Computed values

formula & symmetry & case & functional & total magnetic moment per cell [μ_B] & largest single-site spin moment (m_max) [μ_B] \\
\hline
InGaO3 & R-3 & neutral Ga vacancy, 40-atom cell & PBE & 2.999 & 0.401 \\